| crystal | symmetry | case | functional | remark | result |
|---|---|---|---|---|---|
| molybdenum phosphide | P6₃/mmc | - | LDA | - | heat of formation -0.73 eV/atom |
| AgLaO₃ | Ama2 | - | rSCAN | - | median optical transition energy E_med 3.930 eV |
| SnPb₃O | Pm3̄m | - | HISS | - | density of states within about 0.4 eV of the Fermi energy 0.254 states/eV per atom; Γ-point frequency of the computational cell's topmost phonon branch 75.88 1/cm |
| NiCoPt₆Fe₄ | P4/mmm | 1/1 SL | GGA-PBEsol | - | total magnetic moment per atom 1.32 μ_B/atom |
| Sr4CuAuBi2 | P4/mmm | 1 + 1 superlattice | r²SCAN | doubtful: the gap is so narrow that the bands may be inverted | me* 0.15 m₀ |
| tetragonal scheelite bismuth vanadate | I4₁/a | - | r²SCAN | - | calculated band gap 2.39 eV |
| ordered NbTaAl₀.₅Ga₀.₅ | P6̄m2 | 1/1 SL | r2SCAN+rVV10 | - | density of states within about 0.4 eV of the Fermi energy 0.675 states/eV per atom |
| WFe3 | Cmcm | - | PET-OMat-S (machine-learned potential) | - | bulk elastic modulus 194 GPa |